Crystal  Symmetry  Case  Functional  Result
cubic scandium(III) nitride  -  N-site C (CN), site fraction 1/16  PBEsol  length of lattice vector a 4.484 Å; mean dopant-site bond length (CN = 6) 2.259 Å; relative change in volume per atom 0.804 %
Ti2VCN2  P3m1  (11-20) surface, 4.4 Å film  PBEsol  computed band-gap energy 0.00 eV
TiNbCN  R3m  -  PBE  DOS within ~0.4 eV of EF 0.340 states/eV per atom
Ag10SbPS8  Cm  -  r2SCAN  length of lattice vector a 12.21 Å; b lattice parameter 7.663 Å; c-axis lattice parameter 8.891 Å